Si₂N dangling-bond center near the Si(001)–Si3N4 interface after H addition, 3.3 Å into the amorphous Si3N4 from interface 2 / DFT-r2SCAN (remark: one site in one model; shallow levels aren't counted; a lower structure may be missing) / equilibrium charge state for any Fermi level position in the Si gap 0.00 e
(2×2) reconstruction of clean GaAs(111)B, reaction Zn(C2H5)2(g) → ZnC2H5* + C2H5* (dissociative adsorption) at two atoms of one trimer (bare As and bare As), 1.66 nm² cell / RPBE//r²SCAN+rVV10 (remark: not checked against measurements) / ΔE_ads before reaction (negative if bound) 0.52 eV / energy change on going from the separated reactants to the product 0.04 eV
amorphous oxide with a metal composition of In:Ga:Zn = 2:3:1, O atom (bonded to 2 In and 2 Ga; to 1 In and 2 Ga without the defect; 3.95 Å from the defect) at an O vacancy (charge 0; the missing O was bonded to 2 In, 1 Ga and 1 Zn; nearest metals Zn at 1.4 Å, In at 1.8 Å, In at 2.3 Å, Ga at 2.7 Å and Ga at 3.8 Å) / DFT-r2SCAN (remark: such values missed their lab check; a learned potential made the glass) / ¹⁷O QCC (C_Q) 3.31 MHz / electric-field-gradient (EFG) asymmetry η 0.64
near-surface diffusion of atomic N into the Ru(10-10) slab, the most weakly bound atom of an adsorbed layer of 10.1 N atoms/nm² (7 per cell), with the others left on the surface, from its most stable site on the surface to that up to 2.15 Å deep / rev-vdW-DF2 + harmonic transition-state theory (remark: not checked against measurements; metastable, as a structure with two adatoms bonded lies lower; the saddle leads to a state with another adatom moved) / log₁₀(k/s⁻¹) at 200 °C 3.6 / log₁₀(k/s⁻¹) at 300 °C 5.2 / log₁₀(k/s⁻¹) at 400 °C 6.4
Si0.5Ge0.5(100)-(2×1), with one F on each dimer atom, etch step F2(g) → F (on a further Ge) + F (on its neighbour Ge and a further Ge), with the surface's Ge-Ge parted (the first reaction of F2 near the Si-Ge back bond of (*Ge)2SiF2; once the site has reacted with 1 F2), near the site: one Ge atom starts bonded to Si at 2.37, Ge at 2.43, Ge at 2.44, Ge at 2.44 Å, 1.22 nm² cell / HSE06-D3(BJ)//r²SCAN+rVV10 (remark: r2SCAN+rVV10 missed its lab check on barriers; another bond may react more easily; one random arrangement of the alloy) / activation barrier relative to the adsorbed state 0.08 eV / E_TS relative to the separated reactants 0.04 eV / reverse reaction barrier 4.32 eV / maximum energy climb along the reaction path, from any state to a later one 0.08 eV
interface diffusion of W along the Ir(111)‖3C-SiC(111) coincidence interface (Si-terminated 3C-SiC), matched at 4:3 surface cells, rotated by 30°, SiC strained by 1.9% and 1.9% / DFT-PBEsol (remark: the same calculation in r2SCAN missed its lab check; an idealized interface) / diffusion activation energy along [-101], including any defect formation 4.72 eV / diffusion activation energy along [1-21], including any defect formation 4.72 eV / minimum activation energy over directions, referenced to bulk diffusion -0.44 eV / segregation-corrected activation energy difference, Q_gb + E_seg − Q_bulk (easiest direction) -0.51 eV
pre-reactive complex for gas-phase ligand exchange between Sc(CH3)2Cl and Al(CH3)3 to form Sc(CH3)3 and Al(CH3)2Cl, singlet / ωB97X-D3(BJ) / Al–Cl separation for the bond created by the reaction 4.60 Å / Al-Cl MBO (bond formed on reaction) 0.00
baddeleyite (ZrO2), Be_{Zr}, net spin 0 μB at charge 0 and 1 μB at charge -1, in a metastable form at charge 0 / HISS (remark: it has rearranged away from the named sites; the same atoms are lower as another defect; a lower electronic state was found; one charge is never the lowest (negative U); such values missed their lab check) / reorganization energy in charge state 0, from the optimized geometry of charge state -1 3.21 eV / Huang–Rhys factor S for relaxation in charge state 0 from the geometry of charge state -1 46 / effective phonon frequency ħΩ for charge state 0 in the 0/-1 configuration coordinate diagram 68 meV / effective phonon frequency ħΩ for charge state -1 in the 0/-1 configuration coordinate diagram 36 meV
Al(C2H5)Cl2 on the Al-terminated (100) surface of NiAl / optB88-vdW//rev-vdW-DF2 (remark: the same calculation in rev-vdW-DF2 missed its lab check) / ΔE_ads (negative for stable adsorption) -2.69 eV / formation energy relative to Al(s), CH4(g), HCl(g) and H2(g) -3.70 eV
amorphous oxide with a metal composition of In:Ga:Zn = 1:2:1, O atom (neighbours Ga at 1.81 Å (which has 4 O), In at 2.07 Å (4 O), In at 2.42 Å (6 O); 2.03 Å from the defect) at an O vacancy (charge +2; the missing O was bonded to 1 In and 2 Ga; nearest metals Ga at 2.0 Å, In at 2.4 Å, Ga at 3.0 Å, Ga at 3.1 Å and Ga at 3.2 Å) / r²SCAN with half a core hole (remark: such values missed their lab check; a learned potential made the glass) / O K-edge XAS onset shift vs. the same atom in the defect-free structure -0.06 eV / O K-edge absorption centroid shift relative to the same atom without the defect -0.12 eV
breaking of the Sn-O bond in a cluster model of SnO, Sn(OH)-OSnOH, on reaction with HF2⁻ in the aqueous phase, 3 further explicit waters, etchant at 1 mol/L, a path on which the metal first binds the new group / r²SCAN-D4/SMD//B3LYP-D4 (remark: this method missed its lab check; the change with temperature is unreliable; rough, as its top isn't a saddle; the metal has fewer neighbors than in many solids, so may react far more easily than its film; the metal may hold too few waters; ωB97M-V's barriers on metals are below measured ones; forms with a further bridge, which can be much lower, were left out) / lg(k/s⁻¹) per bond from Eyring theory at 80 °C and c(etchant) = 1 mol/L 9.0
the aqueous cleavage of the Si-O bond of SiF3-OAl(OH)3⁻ (a cluster model of a silicate of Al) by water (helped by H3PO4), 3 further explicit waters, etchant at 1 mol/L, associative path / PBE0-D3(BJ)/SMD//B3LYP-D4 (remark: this method missed its lab check; includes the metal's uptake of water; the metal may hold too few waters; forms with a further bridge, which can be much lower, were left out) / ΔG_RC relative to isolated reactants (T = 25 °C) -11.2 kJ/mol / free energy of TS1 (Si–O formation with H transfer) relative to the isolated reactants at 25 °C 30.9 kJ/mol / free-energy difference at 25 °C (first intermediate, an adduct, minus separated reactants) 6.7 kJ/mol / ΔG‡ of TS2 (2 H transfers) measured from the separated reactants at 25 °C 9.0 kJ/mol / second-intermediate free energy referenced to the free reactants (adduct, 25 °C) -7.9 kJ/mol / relative Gibbs energy of the third transition state (Si-O bond formation, 25 °C, separated reactants = 0) 26.3 kJ/mol